First-principles data

formula; theory; remark; inverse interface capacitance 1/C_i (ions frozen) [m²/F]; ΔEOT in the optical (ion-clamped) limit [Å]
film of ScAlN₂ (010) [Pmc2₁] on Ir (100) [Fm3̄m]; r2SCAN+rVV10; "an idealized interface; this method failed its lab check"; -1.2; -0.4
film of AlN (112̄0) [P6₃mc] on Ti (101̄0) [P6₃/mmc], which rearranged; r2SCAN+rVV10; "an idealized interface; this method failed its lab check"; -0.7; -0.2
Cmc21 Si2N2O(110) on Fm-3m TaC(100); r2SCAN+rVV10; "an idealized interface; this method failed its lab check"; -1.6; -0.6
film of Al₂O₃ (0001) [R3̄c] on WS₂ monolayer; r2SCAN+rVV10; "an idealized interface; this method failed its lab check"; 4.5; 1.6
film of ZrO₂ (110) [P2₁/c] on Ir (100) [Fm3̄m]; r2SCAN+rVV10; "an idealized interface; this method failed its lab check"; -0.8; -0.3
film of YScO₃ (001) [Pnma] on NiAl (110) [Pm3̄m]; r2SCAN+rVV10; "an idealized interface; this method failed its lab check"; 0.4; 0.1
P42/nmc ZrO2(100), distorted by relaxation, on Fm-3m TiC(100); r2SCAN+rVV10; "an idealized interface; this method failed its lab check"; 2.6; 0.9
P4/nmm BiOCl(001) on Im-3m Ta(110); r2SCAN+rVV10; "an idealized interface; this method failed its lab check"; 0.3; 0.1
film of SiC₂N₄ (111) [Pn3̄m] (distorted by relaxation) on Co (101̄0) [P6₃/mmc]; r2SCAN+rVV10; "an idealized interface; this method failed its lab check"; -4.0; -1.4
film of HfO₂ (001) [P4₂/nmc] (distorted by relaxation) on Ta (100) [Im3̄m]; r2SCAN+rVV10; "an idealized interface; this method failed its lab check"; -1.6; -0.6
film of BaF₂ (110) [Fm3̄m] on RuO₂ (100) [P4₂/mnm]; r2SCAN+rVV10; "an idealized interface; this method failed its lab check"; 1.6; 0.5
film of TiO₂ (101) [P4₂/mnm] on MoO₂ (100) [P4₂/mnm], which rearranged; r2SCAN+rVV10; "carriers leaked into the film; an idealized interface; this method failed its lab check"; 1.2; 0.4